Computed values

Formula & System & Functional & Remark & Result \\
\hline
gaseous Sb(OH)(OiPr)2 & name: hydroxodiisopropoxoantimony & r2SCAN-D4//ωB97X-D3(BJ) & not checked against measurements & vertical ionization energy 8.93 eV; adiabatic ionisation energy 8.64 eV; AEA 0.49 eV; vertical photodetachment energy of the anion 1.92 eV \\
AlN & defect pair of Si on the Al site and Ti on the Al site, charge +1, spin 1/2, about C1 symmetry, nucleus: Al with 4 N at 1.87 to 1.95 Å, 3.17 Å from the atom with the most spin & r2SCAN on HSE06 geometries & - & local spin population from Voronoi analysis 0.008 electrons \\
AlClI2 on the Al-terminated (110) surface of D0₂₃ ZrAl3 & - & RPBE//rev-vdW-DF2 & the same calculation in rev-vdW-DF2 missed its lab check; some starts fell apart, so it may be short-lived & binding energy to the surface (negative if bound) -1.53 eV; formation energy relative to Al(s), HCl(g), HI(g) and H2(g) -4.27 eV \\
coherent, periodic (110) multilayer of perovskite-phase CaTiO3 and CaHfO3 & (1/1) cation-plane superlattice, fully relaxed to zero stress, SG P21/c, pseudocubic setting a ≤ b, single-domain, 0 K, constant strain & DFT-LDA & the same calculation in r2SCAN+rVV10 missed its lab check; r2SCAN+rVV10 overestimates undoped CaTiO3's permittivity & Tr(ε_static)/3 31.1; out-of-plane static relative permittivity 32.7; εa(0) 32.7; εb(0) 34.2; c-axis static dielectric constant 26.5 \\
4H-SiC & defect pair of P on the C site and P on the Si site, hk configuration, C(h) and Si(k) sites, total magnetic moment 1 μ_B for q = +1 and 0 μ_B for q = 0 & HSE & one charge is never the lowest (negative U); such values missed their lab check & emission FWHM at 0 K for hole capture in charge state 0 0.51 eV \\
atomic N on NH2-functionalized α-cristobalite SiO2(101) (4.9 NH2/nm²) & coverage of 0.61 nm⁻² & r2SCAN+rVV10 & not checked against measurements; the surface is metastable, as it has a lower form; at best metastable, as a reacted form is lower in r2SCAN+rVV10 & ΔE_ads (negative means binding) -0.32 eV; adsorption energy relative to ½ N2 4.47 eV \\
Ge & C in an interstitial position, at the measured lattice, charge +1, spin 1/2, about C2v symmetry, nucleus: Ge with 4 Ge at 2.44 to 2.45 Å, 7.31 Å from the atom with the most spin, mean of 4 alike & PBEsol on HSE06 geometries & - & local spin population from Voronoi analysis 0.006 electrons \\
Ti-doped 3C-SiC (F-43m) with 3.12% of the C sites substituted (1.5×10²¹ cm⁻³) & neutral dopants in a periodic supercell, lattice constants fixed at the undoped r2SCAN values, 3m site symmetry, without SOC & HSE06 on r2SCAN geometries & not checked against measurements; the conduction band edge is ill-defined & conduction band edge shift ΔEc on doping (lowest split level) -1.154 eV; CB-edge spectral weight in the lowest split level 7 %; shift with doping of the next-to-lowest level of the split conduction band minimum (CBM) -0.796 eV; unfolding weight of the second CBM sublevel in order of increasing energy 18 %; change in energy on doping of the third-lowest component of the split conduction band edge 0.171 eV; spectral weight of the third-lowest level of the split bottom of the conduction band 56 % \\
diamond (C) & defect pair of a substitutional Al dopant and a substitutional O dopant, charge -2, spin 1/2, about C1 symmetry, nucleus: C with 4 C at 1.53 to 1.55 Å, 2.33 Å from the atom with the most spin & HSE & - & ¹³C isotropic hyperfine parameter a_iso 22.9 MHz; ¹³C anisotropic hyperfine parameter b (A∥ = a + 2b) 1.99 MHz; local spin population from Voronoi analysis 0.018 electrons; atomic s spin population ρs (PAW sphere) 0.003 electrons; l = 1 component of the spin population in the atom's PAW sphere 0.008 electrons \\
elementary step N2O* → NO* + N* on the Ru(0001) surface precovered by 3.1 Me-amd nm⁻² & 1.59 nm² cell, Me-amd: N,N'-dimethylacetamidinate & r2SCAN+rVV10//rev-vdW-DF2 & not checked against measurements; the layer rearranges into a higher form than its reference, and a lower one may exist & ΔE_rxn (species adsorbed separately) -2.44 eV \\
rutile GeO2 & Fe on the Ge site, spin state with total moment 4 μB for defect charge 0 and 5 μB for defect charge -1, metastable form of the defect at charge 0 & DD-r2SCAN & such barriers missed their lab check, and real ones can be far lower & classical electron-capture energy barrier from the crossing of the configuration-coordinate curves, initial charge 0 1.19 eV; Eb (Marcus), electron capture, q = 0 1.84 eV; Marcus hole-capture barrier, q = -1 0.01 eV \\
reaction [Cd(C2O4)(H2O)4] + C2O4²⁻ ⇌ [Cd(C2O4)2(H2O)2]²⁻ + 2 H2O in aqueous solution & ligand, in any protonation state: oxalate & r2SCAN-D4/SMD//B3LYP-D4 with 12 explicit outer waters & the same calculation in ωB97M-V/SMD missed its lab check; the method's mean absolute error on like measurements is 2.9 log units & log₁₀ K_bind (25 °C) 0.7 \\